DFT results

With LDA, we obtain for CrN (P6_3mc) a density of states within about 0.4 eV of the Fermi energy of 0.646 states/eV per atom.

Calculations on In2B2PSb3 (P-4m2) with TPSS (remark: doubtful: it includes the strain energy of another functional's geometry) yield a formation enthalpy of 0.30 eV per atom.